DFT results

Q: What does GGA-PBE give for Cu2Ag2SO [Cmm2] (remark: doubtful: the cell and its end members may not have kept one structure)?
A: The ΔE_mix vs. P-43m Ag4SO and P-43m Cu4SO is -18.48 meV per atom.

Q: What does HSE give for CuAg3SO [R3m] (remark: doubtful: it includes the strain energy of another functional's geometry)?
A: The ΔE_mix vs. P-43m Ag4SO and P-43m Cu4SO is -10.32 meV per atom.